According to DFT-LDA, trigonal thallium nickel gallium fluoride TlNiGaF6 (space group P312, trigonal) has a highest spin moment of any atom of 1.657 μB.

At the r2SCAN+rVV10+SOC level, monoclinic intermetallic HfNb2Mo8 (space group C2/m, monoclinic) shows a density of electronic states g(E) within roughly 0.4 eV on either side of the Fermi level of 0.568 states/eV per atom.

At the PET-OMat-S (machine-learned potential) level, orthorhombic intermetallic Co4NiAg3 (space group Cmmm, orthorhombic) shows a Debye characteristic temperature from elastic data of 294.6 K.

At the r2SCAN meta-GGA level, tetragonal Ge4Si (space group I4_1/amd, tetragonal) shows a volume of 22.2 A^3/atom.

At the DFT-LDA level, a neutral Rh vacancy in Sr3RhN3 (space group P63/m) (28-atom cell, from the pure elements) (remark: doubtful: it includes the strain energy of another functional's geometry) shows a defect formation energy of 3.79 eV.

At the WC level, orthorhombic CGe3 (space group Pmmn, orthorhombic) shows a density of electronic states g(E) within roughly 0.4 eV on either side of the Fermi level of 0.076 states/eV per atom.

According to r2SCAN meta-GGA, H_i× in cubic niobium silicide NbSi (space group P2_13, cubic) (32 atoms/cell) has a density of electronic states g(E) within roughly 0.4 eV on either side of the Fermi level of 0.406 states/eV per atom.

At the r2SCAN-L level, Au substituting for Rh in Cr2Rh (space group Fd-3m) (1 in 8) shows a density of electronic states g(E) within roughly 0.4 eV on either side of the Fermi level of 0.936 states/eV per atom.